When a (111) superlattice of perovskite SrTiO3 and CaZrO3 (2 and 2 cation planes in turn, stress-free, space group R3, pseudocubic axes a ≤ b ≤ c, single domain at 0 K and fixed strain) is calculated with LDA (remark: the same calculation in r2SCAN+rVV10 missed its lab check; the cell is polar, so this may be a frozen ferroelectric's response; omits the quantum motion that keeps real SrTiO3 non-polar), the εr (E ⊥ layers, between ±1 MV/cm) is 34.4, the polarization induced by 1 MV/cm (normal to the layers, in the stiffer sense) is 2.83 μC/cm², the energy density stored at 1 MV/cm (normal to the layers, in the stiffer sense) is 1.41 J/cm³, the polarization induced by 1 MV/cm (normal to the layers, in the softer sense) is 3.08 μC/cm² and the energy density stored at 1 MV/cm (normal to the layers, in the softer sense) is 1.57 J/cm³. We ran PBEsol on CaHfO3 perovskite ((110) film at +2% biaxial strain, space group Pnma, pseudocubic axes a ≤ b, single domain at 0 K and fixed strain) (remark: not checked against measurements) and found that its out-of-plane dielectric constant between fields of ±1 MV/cm is 26.5, its out-of-plane ΔP at 1 MV/cm is 2.26 μC cm⁻² and its volumetric energy storage density (ESD) at 1 MV/cm applied across the film thickness is 1.12 J/cm³. We ran LDA on rutile TiO2 with 4 Ta for Ti and 1 Ti vacancy in 16 formula units (lowest arrangement found, stress-free, space group F222, the ideal rutile cell's axes a ≤ b, single domain at 0 K and fixed strain) (remark: the same calculation in r2SCAN+rVV10 missed its lab check; the rutile cell can't hold a distortion that may lower it; functionals disagree on whether it's polar; undoped rutile TiO2 comes out much too soft) and found that its effective dielectric constant along the c axis over a ±1 MV/cm field range is 144, its induced polarization along c at 1 MV/cm is 12.69 μC cm⁻² and its volumetric capacitive energy density at 1 MV cm⁻¹ along c is 6.03 J/cm³. We ran PBEsol on rutile TiO2 with 2 Al for Ti and 1 O vacancy in 8 formula units (lowest arrangement found, (100) film at 0% biaxial strain, space group Cm, the ideal rutile cell's axes, single domain at 0 K and fixed strain) (remark: the same calculation in r2SCAN+rVV10 missed its lab check; undoped rutile TiO2 comes out much too soft) and found that its out-of-plane dielectric constant between fields of ±1 MV/cm is 29.1, its out-of-plane ΔP at 1 MV/cm (stiffer polarity) is 2.44 μC cm⁻² and its capacitive energy density at 1 MV/cm (E ⊥ film plane, stiffer bias direction) is 1.21 J/cm³.